Calculated properties

* elemental silicon (Si), substitutional Se dopant, charge +1, spin 1/2, about Td symmetry, nucleus: Si with 4 Si at 2.36 Å, 4.5 Å from the atom with the most spin, mean of 6 alike: HSE net spin within the atom's Voronoi cell 0.000 electrons